DFT results

r2SCAN molecular dynamics gives the recoil ejection of AlF from the surface of (100) surface of aluminum, initially bare, with 0.8 fluorine atoms added per square nanometer (collective kick of the AlF unit (shared ligands in) along the surface normal, outward, 8 Al–Al and 1 F–Al bonds to the surface, Al at −1.16 Å relative to the highest atom, 1.27 nm² cell, 0 K, one 3.124 eV trajectory) a restoring force on AlF at 161.05 fs of 0.25 eV/Å.